Computed values

rhombohedral In2AlGaSe6 (R3m), (1,1) superlattice by rev-vdW-DF2 -> energy of formation -0.58 eV per atom
tetragonal Zr2Cu2SnSiP2 (P-4m2) by MS1 (remark: doubtful: it includes the strain energy of another functional's geometry) -> energy of formation -0.59 eV per atom